- Si0.5Ge0.5(100)-(2×1), with one H on each dimer atom, after replacing 1.6 H per nm² by I, 1.23 nm² cell: HSE06//r2SCAN+rVV10 (remark: one random arrangement of the alloy; r2SCAN+rVV10 missed its lab check on level shifts) change in vacuum level on surface modification, aligned to the potential in the slab interior 0.56 eV
- gaseous HfF4(OMe2), name: (dimethyl ether)tetrafluorohafnium: binary-encounter-Bethe (BEB) theory on Hartree-Fock orbitals with an ωB97M-V threshold (remark: not checked against measurements; Hartree-Fock's electronic state may differ from DFT's) peak value of the total electron ionisation cross-section Q_ion 13.2 Å², electron energy at the peak of the ionisation cross section 106 eV
- a free-standing (100) film of 6 cation layers cut from polar orthorhombic (Pca21) Hf0.5Zr0.5O2, polar axis c, Hf and Zr in alternate planes, with 2 NH3 taken up on each face per 26 Å² cell: HSE06 on r2SCAN+rVV10 geometries (remark: not checked against measurements; sensitive to the arrangement of H) vacuum-level shift on going from the negatively to the positively polarised face -0.72 eV, change in ionization potential relative to the bare film (from the bulk VBM, averaged over both surfaces) -3.45 eV
- aqueous cleavage of the Si-O bond of Si(OH)3-OAl(OH)3⁻ (a cluster model of a silicate of Al) by HF, explicit solvation by 3 further H2O, 1 mol dm⁻³ etchant, by an associative mechanism: PBE0-D3(BJ)/SMD//B3LYP-D4 (remark: this method missed its lab check; includes the metal's uptake of water; the metal may hold too few waters; forms with a further bridge, which can be much lower, were left out) relative Gibbs energy of the pre-reactive complex (25 °C, separated reactants as zero) -8.4 kJ/mol, ΔG of TS1 for Si-F bond formation at 25 °C with respect to the separate reactants 43.9 kJ/mol, Gibbs energy change from the separated reactants to the first intermediate (adduct) at 25 °C 38.9 kJ/mol, G_rel of the 2nd TS (2 H transfers, T = 25 °C, zero at isolated reactants) 55.7 kJ/mol, Gibbs free energy of the second intermediate (adduct) relative to the separated reactants at 25 °C 19.7 kJ/mol, Gibbs free energy of TS3 (Si-O bond cleavage) relative to the separated reactants at 25 °C 25.3 kJ/mol
- As-vacancy defect near the Al2O3–In0.5Ga0.5As(001) (cation-terminated) interface, 1.9 Å deep in In0.5Ga0.5As from its bottom cation-terminated (001) interface with Al2O3 (interface 2), site with 2 Ga and 2 In nearest neighbors: r2SCAN (remark: one site in one model; includes a wider rearrangement of the stack; the same calculation in HSE06 missed its lab check) effective correlation energy U for defect charge q = 0 -0.11 eV, effective correlation energy U for defect charge q = -1 0.92 eV
- interstitial H in amorphous In-Ga-Zn oxide (In:Ga:Zn = 2:3:1), 174-atom sample no. 6: HSE06 (relaxed in HSE06) + transition-state theory with r2SCAN prefactors (remark: a learned potential made the glass; the activation energy is too high, to judge by measurements) trap-limited defect diffusivity at 100 °C as log10(D in cm²/s), EF at the CBM, trapping in charge state -1 -21.2, trap-limited defect diffusivity at 200 °C as log10(D in cm²/s), EF at the CBM, trapping in charge state -1 -17.3, trap-limited defect diffusivity at 300 °C as log10(D in cm²/s), EF at the CBM, trapping in charge state -1 -14.6, trap-limited defect diffusivity at 400 °C as log10(D in cm²/s), EF at the CBM, trapping in charge state -1 -12.8
- Si–O bond-breaking reaction of the SiO2 model cluster SiF3-OSi(OH)3 with HF and HCl in water, extra explicit H2O: 3, etchant: 1 mol/L, preassociated, mechanism: associative: ωB97M-V/SMD//B3LYP-D4 (remark: this method missed its lab check) relative Gibbs energy of the pre-reactive complex (25 °C, separated reactants as zero) 11.7 kJ/mol, G_rel of the Si–F bond-forming, H-transfer transition state TS1 (25 °C, zero at separated reactants) 26.2 kJ/mol, Gibbs energy change from the separated reactants to the first intermediate (adduct) at 25 °C 5.9 kJ/mol, Gibbs energy change from the separated reactants to transition state 2 (formation of the Si–O bond accompanied by hydrogen transfer) at 25 °C 27.9 kJ/mol, Gibbs free energy of the second intermediate (adduct) relative to the separated reactants at 25 °C 22.0 kJ/mol, Gibbs free energy change for forming the third intermediate (adduct) from the isolated reactants at 25 °C 12.2 kJ/mol
- H-terminated 4H-SiC(0001) (one H per surface Si atom), band of the Si-H stretch of SiH bonded to three C (the higher in wavenumber of 2 such; 2 modes per cell) at the reacting site after the step Si-H* + HfCl4 → Si-HfCl3* + HCl, 1.0 nm² supercell: rev-vdW-DF2 (remark: not checked against measurements; the product may have lower forms) IIR per cell (E ⊥ surface) 11 km/mol
- gas-phase reaction Al(CH3CH(CH2)CH3)2(iPr-amd) → AlH(CH3CH(CH2)CH3)(iPr-amd) + CH3C(CH2)CH3, iPr-amd: N,N'-diisopropylacetamidinate: transition-state theory on r2SCAN-D4//PBE0-D3(BJ) with Lindemann falloff (remark: the same calculation in ωB97M-V missed its lab check on main-group rates) log10 of the pressure-dependent rate constant in s⁻¹ at 300 °C and 100 Pa of N2 -3.0
- diamond cubic Si (Fd-3m), As on Si's site next to interstitial Si, in its lowest form at each charge: HSE06 (remark: the pair may not be bound; a charge isn't stable at this strain) formation energy relative to the unstrained crystal at +2% biaxial strain in the (001) plane, most stable orientation, defect charge +3, Fermi energy at the valence band edge 239 meV
- hexagonal La2O3, interstitial boron atom: r2SCAN with HSE06 band edges (remark: r2SCAN misplaces the host's 4f levels; a lower state may be missing; the host's gap may be too narrow) transition level (+3/-1) above Ev 4.00 eV, transition level (+3/-1) below Ec 1.28 eV, transition level (-1/-3) above Ev 4.32 eV, transition level (-1/-3) below Ec 0.97 eV
- amorphous InGaZnO4, Ga atom (bonded to 5 O; to 4 O without the defect; 2.82 Å from the defect) at an O vacancy holding two H (charge +2; as one H on metal and a hydroxyl; the missing O was bonded to 2 In, 1 Ga and 1 Zn; nearest metals Ga at 2.0 Å, In at 2.2 Å, Zn at 2.5 Å, In at 2.5 Å and Zn at 3.2 Å): HSE06 on r2SCAN geometries (remark: such values missed their lab check; a learned potential made the glass) C_Q(⁷¹Ga) 21.7 MHz
- hydrogen interstitial (H_i) in amorphous Ga-Zn oxide with Ga:Zn = 1:5, 150-atom supercell, sample 3: r2SCAN + transition-state theory (remark: a learned potential made the glass; not checked against measurements) H/D isotope effect on diffusivity (DH/DD) at 100 °C 1.7, H/D isotope effect on diffusivity (DH/DD) at 200 °C 1.7, H/D isotope effect on diffusivity (DH/DD) at 300 °C 1.7, H/D isotope effect on diffusivity (DH/DD) at 400 °C 1.6
- reaction Ru(MeCp)2(g) + CH3CH(CH3)OH(g) → Ru(s) + CH3C(CH3)O(g) + 4 CH3CCH(g): CCSD(T) with measured sublimation enthalpies heat of reaction at 298 K (ΔH) 6.82 eV
- polar orthorhombic (Pca21) Hf0.5Zr0.5O2 with Mg on 3.12% of the cation sites and compensating vacancies on 1.56% of the O sites, (111) film at +1% biaxial strain, one quasi-random Zr16Hf15MgO63 cell, uniform polarization reversal through the tetragonal structure: LDA (remark: not checked against measurements; the tetragonal structure is distorted) activation barrier for ferroelectric switching 37.9 meV per formula unit, reaction energy of polarization switching, E_final − E_initial, without dopant rearrangement 7.5 meV per formula unit, spontaneous polarisation along c, taken as half the switched charge 49.9 μC cm⁻²
- 1.3×10²¹ cm⁻³ Sb-doped SiC (polytype 4H, P63mc, C-site dopant fraction 2.78%), periodic supercell, dopant charge state q = 0, h site next to 4 Si, undoped r2SCAN cell parameters, site point group 3m, SOC not included: r2SCAN (remark: not checked against measurements; another form is close in energy, and other methods may prefer it) conduction-band shift ΔEc relative to the undoped crystal, aligned at the host cores -0.182 eV, conduction-band-edge spectral weight after doping 92 %, fraction of the conduction band edge state on antimony 5.5 %
- the aqueous equilibrium [In(H2O)6]³⁺ + C4H4O4²⁻ ⇌ [In(C4H5O4)(OH)(H2O)4]⁺ + H2O, ligand, in any protonation state: succinate: ωB97M-V/C-PCM//B3LYP-D4 with no outer waters (remark: the same calculation in ωB97M-V/SMD missed its lab check) binding constant expressed as log10 K at 25 °C 36.3
- Mn→Ni substitution (Mn in place of Ni) at the Σ3 (112)[1-10] symmetric tilt GB in CsCl-structure NiAl, area per solute atom of 0.80 nm²: PBEsol (remark: not checked against measurements) E_seg at the most stable segregation site, relative to a substitutional site in bulk NiAl (negative if bound) -0.23 eV
- InGaZnO4 (space group R3m) doped with 3.1×10²¹ cm⁻³ Ce on 25% of the In sites, ordered uncharged dopants in a crystal with separate gallium and zinc layers, r2SCAN-optimized lattice of the undoped material, spin-orbit effects ignored: HSE06 on r2SCAN geometries (remark: not checked against measurements) theoretical band gap of the pristine host 2.996 eV
- interstitial B at the RuAl(110)/N-terminated TiN(111) interface, area per solute 1.64 nm², supercell with 13:21 surface cells, rotation angle 11.3°, in-plane strains in TiN of 1.7% and -1.2%: r2SCAN (remark: this method missed its lab check; an idealized interface, with no sites tried inside the TiN; the host has moments that may be an artifact) Rice-Wang change in work of separation per solute atom, solute on the TiN fracture surface (negative if embrittling) -1.95 eV, W_sep(segregated) − W_sep(clean) per unit area, solute on the TiN fracture surface -0.19 J/m^2
- first transition state in the aqueous cleavage of the Si-N bond of SiH(NH2)2-NHSiH3 (a cluster model of hydrogen-rich nitride or polysilazane) by HF2⁻, 3 further explicit waters, etchant at 1 mol/L, associative path; at this point: Si-F forms: B3LYP-D4/C-PCM length of the Si–N bond to the leaving group 1.707 Å, absolute value of the imaginary frequency 89 cm^-1, length of the forming Si–F bond 2.486 Å, angle between the incoming and leaving groups at the reaction center 80 deg
- TiN (Fm-3m), in compression along [111], other stresses relaxed: RPBE σ_true (compression positive) at compressive strain ε = 21% 64.8 GPa, σ_true (compression positive) at compressive strain ε = 22% 62.7 GPa
- amorphous Ga-Zn mixed oxide with a molar Ga-to-Zn ratio of 1:1, Ga atom (bonded to 4 O at 1.83 to 1.88 Å), quenched structure 2, no defects: r2SCAN (remark: such values missed their lab check; a learned potential made the glass) C_Q(⁷¹Ga) 13.6 MHz, quadrupole asymmetry parameter η 0.12
- β-Si3N4(0001) surface with initial F and NH coverages of 6.0 and 6.0 nm⁻², respectively, after uptake of 0.7 HF per nm², surface unit cell of 1.50 nm²: r2SCAN+rVV10 (remark: from a provisional projection) mean ICOHP per F–H bond, added F with 1 H neighbours -9.50 eV, average covalent bond order ICOBI between F and H for newly added F bonded to 1 H 0.67
- face-centered cubic Al, copper–vacancy pair moving on the aluminum sublattice, path: the lowest for long-range travel: r2SCAN (remark: a rival form or path lies close; the same calculation in PBEsol missed its lab check) pressure derivative of the migration barrier, dE_m/dP 4.6 Å^3, minimum ∂Em/∂ε_biax over orientations, (111) plane, tensile strain positive -52 meV/%, maximum ∂Em/∂ε_biax over orientations, (111) plane, tensile strain positive -10 meV/%, lowest (signed) strain coefficient of the migration energy among orientations, under uniaxial tension along [100] -39 meV/%, maximum strain derivative of the migration barrier over orientations, uniaxial stress along [100] (tensile strain positive) 6 meV/%
- the reaction SiF3CH3* → SiF2CH3* + F* on Ni-terminated δ-Ni2Si(100) (axes b < a < c): r2SCAN+rVV10//rev-vdW-DF2 (remark: the same calculation in rev-vdW-DF2 missed its lab check; the saddle is mainly another motion than the bond's breaking) Ea from the adsorbed reactant 1.15 eV, ETS − E(gas-phase reactant) 0.54 eV
- polar orthorhombic (Pca21) Hf0.5Zr0.5O2 with Ce on 6.25% of the cation sites, polar-phase (111) in-plane lattice, ε∥ = +1%, this phase in its lowest-energy epitaxial orientation, single quasirandom Hf15Zr15Ce2O64 supercell: r2SCAN+rVV10 O effective coordination number 3.4, mean bond length at O sites 2.152 Å
- monoclinic HfO2, interstitial boron atom, charge -1, C1 symmetry, local vibrational mode: the only one, mainly a stretch of O-B: r2SCAN (remark: its lab check passed, but had no case like this) change in harmonic wavenumber when the defect's boron-11 atom is replaced by boron-10 33.4 cm^-1, Δω_harm (¹⁶O → ¹⁸O at an O site 1.40 Å from the defect B) -21.9 cm^-1
- V_O defect in the interface region of a-Al2O3 on a-InGaZn4O7, a-InGaZn4O7 side, 1.0 Å from interface 1, local coordination 1 Al + 2 Ga + 1 Zn: TASK (remark: one site in one model; not converged with the cell's size; a lower structure may be missing; the same calculation in HSE06 missed its lab check) effective correlation energy U for defect charge q = +1 -0.99 eV
- monoclinic (P21/c) Hf0.5Zr0.5O2 with Ca on 3.12% of the cation sites, compensating vacancies on 1.56% of the O sites and uncompensated vacancies on 3.12% of the O sites, stress-free, one quasi-random Zr16Hf15CaO61 cell: HSE06 (remark: not checked against measurements) ⟨ε^S⟩, static relative permittivity 18.5, mean electronic dielectric constant 4.73, lowest eigenvalue of the clamped static dielectric tensor 15.5, middle principal static relative permittivity at fixed strain 19.1, largest principal static εr at constant strain 20.7
- the reactant complex of the gas-phase ligand exchange MoOCl3 + Al(CH3)3 → MoO(CH3)Cl2 + Al(CH3)2Cl, doublet: ωB97M-V//ωB97X-D3(BJ) (remark: not checked against measurements) enthalpy at 298 K with respect to the infinitely separated reactants -98.6 kJ/mol
- clean W(110) surface, C atom (bonded to 2 H and 2 C; C-C 1.52 to 1.53 Å) of intact adsorbed HexSH, surface concentration Γ = 0.88 nm⁻²: r2SCAN ΔSCF on r2SCAN+rVV10 geometries (remark: its lab check passed, but had no case like this; at best metastable, as a reacted form is lower; the hole is probably overscreened in this small cell; a charge-transfer final state, so the main line may lie higher) C 1s XPS peak position on a Fermi-referenced binding-energy scale calibrated with one measured line 285.51 eV